Calculated properties

PBEsol ΔSCF on r2SCAN+rVV10 geometries predicts that a surface Al atom (bonded to 4 O, and to N of the adsorbate; 1.7 Å below the adsorbate-free surface's top heavy atom) beside intact adsorbed trimethyl(pyrrolidino)silane on a-Al$_{2}$O$_{3}$ functionalized with OH at 7.2 groups/nm² (surface coverage 0.90 nm⁻²) (remark: its lab check passed, but had no case like this; one small patch, and a learned potential made the glass; the surface is metastable, as it has a lower form; a bond of the surface opens) has an Al 2p3/2 binding energy shift relative to the substrate peak of 0.73 eV. HSE06 ΔSCF on r2SCAN+rVV10 geometries predicts that a surface Al atom (bonded to 3 N, and to Cl of the adsorbate; 0.1 Å below the adsorbate-free surface's top heavy atom) beside reacted SiCl4 (split into Cl3Si (on Al and N) and Cl (on Al)) on clean AlN(10-10) slab (surface coverage 1.08 nm⁻²) (remark: its lab check passed, but had no case like this; other products may be lower) has an Al 2p3/2 binding energy shift relative to the substrate peak of 0.47 eV. PBEsol ΔSCF on r2SCAN+rVV10 geometries gives a surface Al atom (bonded to 6 Ru and 3 Al, and to 2 C and W of the adsorbate; 0.1 Å below the adsorbate-free surface's top heavy atom) beside intact adsorbed W(CO)6 on clean RuAl(110) slab (surface coverage 1.00 nm⁻²) (remark: its lab check passed, but had no case like this; at best metastable, as a reacted form is lower) an Al 2p3/2 binding energy shift relative to the substrate peak of 0.78 eV. r2SCAN ΔSCF on r2SCAN+rVV10 geometries predicts that a surface Al atom (bonded to 6 Ni and 2 Al, and to C and Al of the adsorbate; 0.3 Å above the adsorbate-free surface's top heavy atom) beside intact adsorbed AlEt3 on clean NiAl(110) slab (surface coverage 1.08 nm⁻²) (remark: its lab check passed, but had no case like this) has an Al 2p3/2 binding energy shift relative to the substrate peak of 0.19 eV, an Al 2p3/2 core-level shift excluding final-state screening, relative to the same line of the substrate of 0.27 eV and a relaxation contribution to the Al 2p3/2 chemical shift with respect to the substrate peak of -0.08 eV.